Computed values

Pd2Ni (Immm) by MEAM (force field) -> compression modulus 190 GPa